DFT results

IGZO (InGaZnO4) in P2/m, monoclinic, Mn_Ga defect, no cation disorder, net spin moment per supercell 4 μB in charge state 0 and 5 μB in charge state -1
functional: HSE06
remark: such barriers missed their lab check, and real ones can be far lower
classical electron capture barrier at charge 0 from the configuration coordinate diagram: 0.30 eV